Crystal  Symmetry  System  Method  Remark  Result
W_Si substitutional defect at the coincidence-site interface of tetragonal-phase WSi2(110) and Ta-terminated WC-structured TaN(0001)  -  1 antisite/0.71 nm², 4:9 surface-cell match, twist angle 0.2°, strain in TaN of 3.1% and 2.3%  DFT (r2SCAN)  this method missed its lab check; an idealized interface, with no sites tried inside the TaN; the host has moments that may be an artifact; the conductor would break within itself first  Rice–Wang ΔW per antisite atom segregated to the TaN fracture surface (negative if embrittling) 1.80 eV; change in the work of separation per unit area for an antisite atom on the TaN fracture surface 0.41 J/m2
w-AlN  -  Au dopant on an Al site (Au_Al), charge 0, spin 1, about C1 symmetry, nucleus: N with 3 Al at 1.83 to 1.88 Å and 1 Au at 2.12 Å, 2.12 Å from the atom with the most spin  PBEsol on HSE06 geometries  -  ¹⁴N Fermi contact hyperfine constant 2.89 MHz; ¹⁴N anisotropic hyperfine constant b (A∥ = a + 2b) 4.03 MHz; ¹⁴N nuclear quadrupole coupling constant 2.54 MHz; Voronoi atomic spin population ρ 0.206 electrons
monoclinic ZrO2  -  F–Ca complex (F_i–Ca_Zr), charge -3, atom: F with 2 Zr at 2.23 to 2.24 Å, 7 O at 2.38 to 2.75 Å and 1 Ca at 2.47 Å, part of the defect  PBEsol ΔSCF on r2SCAN geometries  such values missed their lab check, which had only other elements  F 1s XPS chemical shift vs. F on the O site (q = +1) -2.20 eV
HfZrO4  Pc  N on O's site next to W on Hf's site, polar orthorhombic phase, Hf and Zr in alternate (001) planes, charge -1, spin 1, on the O site with 2 Hf and 2 Zr at a mean 2.19 Å, about C1 symmetry, nucleus: Hf with 7 O at 2.05 to 2.27 Å, 3.53 Å from the atom with the most spin  hybrid DFT (HSE06)  hardly checked against measurements for such a metal; the isotropic part lacks core polarization  ¹⁷⁷Hf A-tensor eigenvalue of smallest magnitude 4.39 MHz; principal component of A(¹⁷⁷Hf) with the second-largest magnitude 4.54 MHz; largest-magnitude principal value of the ¹⁷⁷Hf hyperfine tensor 5.36 MHz
gas-phase insertion reaction of SiHCl with ScCl3 giving Sc(SiHCl2)Cl2  -  -  collision theory for hard spheres 5 Å across  not checked against measurements; no saddle was found, and the real rate may be far lower; may be far slower at low pressure  log10 of the upper-bound bimolecular rate constant in cm³/(molecule·s) at 100 °C (high-pressure limit) -9.5; log10 of the upper-bound bimolecular rate constant in cm³/(molecule·s) at 200 °C (high-pressure limit) -9.4; log10 of the upper-bound bimolecular rate constant in cm³/(molecule·s) at 300 °C (high-pressure limit) -9.4; log10 of the upper-bound bimolecular rate constant in cm³/(molecule·s) at 400 °C (high-pressure limit) -9.4
zinc-blende GaAs  -  Ir dopant on a Ga site (Ir_Ga), charge 0, spin 1, about Cs symmetry, nucleus: Ga with 4 As at 2.45 to 2.46 Å, 4.01 Å from the atom with the most spin, mean of 2 alike  hybrid DFT (HSE06)  the ground state is unsure; the isotropic part lacks core polarization  gallium-69 hyperfine parameter along the principal axis of weakest coupling 45.4 MHz; ⁶⁹Ga A-tensor eigenvalue of intermediate magnitude 46.1 MHz; principal value of A(⁶⁹Ga) with the greatest magnitude 54.6 MHz
gas-phase reaction [Be(OMe)2]2 → 2 Be(OMe)2  -  -  a collision-limit estimate on CCSD(T)//PBE0-D3(BJ)  not checked against measurements  upper-limit estimate of log10(k_∞ / s⁻¹) at T = 200 °C -5.1; upper-limit estimate of log10(k_∞ / s⁻¹) at T = 300 °C -0.5; upper-limit estimate of log10(k_∞ / s⁻¹) at T = 400 °C 2.6
amorphous-phase WO3  -  one H2 molecule  r2SCAN on r2SCAN+rVV10 geometries  not checked against measurements; a learned potential made the glass; its cells are open ones, with large voids; in some cells a structure isn't fully relaxed  incorporation energy at the lowest-energy site (relative to the isolated gas species, negative if bound, median of 3 supercells) -0.07 eV
gaseous Ru(EtCp)2  -  name: bis(ethylcyclopentadienyl)ruthenium  G0W0@ωB97X-D3(BJ)//ωB97X-D3(BJ)  not checked against measurements  ionization energy of occupied level 7, counted from the highest, degenerate levels grouped 12.1 eV; ionization energy of occupied level 8, counted from the highest, degenerate levels grouped 12.4 eV; ionization energy of occupied level 9, counted from the highest, degenerate levels grouped 13.0 eV; ionization energy of occupied level 10, counted from the highest, degenerate levels grouped 13.0 eV; ionization energy of occupied level 11, counted from the highest, degenerate levels grouped 13.4 eV; ionization energy of occupied level 12, counted from the highest, degenerate levels grouped 13.5 eV
amorphous gallium zinc oxide with an atomic Ga:Zn ratio of 5:1  -  O atom (bonded to 2 Ga and 2 Zn at 1.90 to 2.11 Å), undefected host, quenched structure no. 8  r2SCAN with semicore states  such values missed their lab check; a learned potential made the glass  ¹⁷O quadrupole coupling constant (C_Q) 2.54 MHz
Ag_4 cluster on W(110) with a 1/2 ML (2×1) O overlayer in threefold hollows  -  lowest-lying isomer found, unreacted with the support  r2SCAN+rVV10  this method missed its lab check; a larger cell may hold a lower, longer shape  per-atom dissociation energy of the supported cluster into isolated adatoms 0.02 eV; energy to remove one atom from the cluster as an isolated adatom -0.43 eV; energy per atom relative to the bulk metal 0.64 eV; binding energy per atom relative to free atoms (positive = bound) 2.53 eV; fragmentation energy into adsorbed clusters of 2 and 2 atoms -0.39 eV
zinc-blende CdS  -  Ir dopant on a Cd site (Ir_Cd)  DD-RSH-CAM  -  zero-phonon energy for electron capture at a centre of charge +1 1.56 eV; relaxation energy for electron capture in charge state +1 0.52 eV; average phonon energy for electron capture in charge state +1 36 meV; lower limit of the Huang-Rhys parameter for electron capture at q = +1 14.5; classical energy barrier to non-radiative electron capture by the defect in charge state +1 0.52 eV; vertical emission energy for radiative electron capture by the +1 state 1.04 eV
gaseous SiCl2BrI  -  name: bromodichloroiodosilane  G0W0@ωB97X-D3(BJ)//ωB97X-D3(BJ)  not checked against measurements  ionization energy of occupied level 11, counted from the highest, degenerate levels grouped 21.9 eV; ionization energy of occupied level 12, counted from the highest, degenerate levels grouped 24.8 eV; ionization energy of occupied level 13, counted from the highest, degenerate levels grouped 25.7 eV; ionization energy of occupied level 14, counted from the highest, degenerate levels grouped 26.6 eV
hydroxylated anatase TiO2(001), with 4.7 terminal OH per nm²  -  N atom (in C10H31N5Ta; bonded to H, 2 C and Ta) of reacted Ta(NMe2)5 (turned into C10H31N5Ta (with H from the slab, on O)), coverage 0.78 per nm²  HSE06 ΔSCF on r2SCAN+rVV10 geometries  not checked against measurements; the real surface's full reconstruction is left out; other products may be lower  N 1s BE shift, ref. N bonded to 2 C and Ta in gaseous Ta(NMe2)5, averaged over 5 such atoms 2.06 eV
α-cristobalite SiO2(101) with single silanols (one OH per surface Si) at 4.9 per nm²  -  reaction O-WCl4* + AlEt3 → O-WEtCl3* + AlEt2Cl (ligand swap with a co-reactant; following O-H* + WCl5 → O-WCl4* + HCl; the grafted W is bonded to one O and one OH of the surface), lateral cell area of 1.63 nm²  r2SCAN+rVV10  -  Bader charge of the reacting W atom at the transition state 2.36 e; Bader charge of the reacting Cl atom at the transition state -0.75 e; Bader charge of the reacting Al atom at the transition state 2.35 e; Bader charge of the reacting C atom at the transition state -0.49 e
clean monoclinic HfO2(-111) surface  -  C atom (bonded to 3 H and N; C-N 1.46 Å) of intact adsorbed Zr(NMe2)4, surface coverage 0.76 nm⁻²  HSE06 ΔSCF on r2SCAN+rVV10 geometries  not checked against measurements  C 1s core-level binding-energy shift relative to C bonded to 3 H and N in gaseous Zr(NMe2)4, averaged over 8 such atoms -0.02 eV